First-principles data

We ran PBEsol on Zr₃TiNi₄Sn₄ [P-43m] and found that its mh* (harmonic average over directions) is 0.694 m_0, its Hill shear modulus is 77.61 GPa, its polycrystalline Young's modulus (Hill) is 195.3 GPa, its highest Γ-point phonon frequency of the simulation cell is 244.7 cm-1, its enthalpy of mixing ΔH_mix from the F-43m end members TiNiSn and ZrNiSn is 12.55 meV atom⁻¹ and its Poisson's ratio (Voigt–Reuss–Hill average) is 0.259.